Computed values

[r²SCAN] Pd8Sn2As (palladium tin arsenide) [P4/mmm, No. 123], (001) face: surface energy = 1.36 J/m²
[the study of a defect (r²SCAN, against HSE06's band edges)] lanthanum heptatantalate [P-6c2, No. 188], point defect Cl_{i}: defect formation energy for a midgap Fermi level, minimized over the allowed atomic chemical potentials = 1.82 eV, mid-gap formation enthalpy ΔHf of the Cl interstitial (Δμ_Cl = 0 relative to the element) = 0.62 eV
[r²SCAN+rVV10] Sb2O2(SO3) [Aem2, No. 39]: formation energy = -1.32 eV/atom
[the RPA on parting layers (on PBEsol's orbitals, with r²SCAN+rVV10's spacing and relaxation)] matlockite-type lead fluoride iodide: exfoliation energy in the random phase approximation = 13.0 meV Å⁻²
[r²SCAN] CAs [P63/mmc, No. 194], non-spin-polarized: calculated Eg = 1.33 eV
[r²SCAN] Sc3Rh4Ga intermetallic [R-3m, No. 166]: volume per atom = 15.7 Å³/atom
[r²SCAN] Y3BiS6 (yttrium bismuth sulfide) [P21/m, No. 11]: calculated Eg = 2.21 eV
[derived from HSE06, and from the study of self-trapping (r²SCAN, with the carrier's self-interaction removed), with any spin-orbit correction] sillenite-type bismuth silicon oxide: calculated conduction band minimum relative to the small hole polaron level, with any spin-orbit correction to Eg = 2.44 eV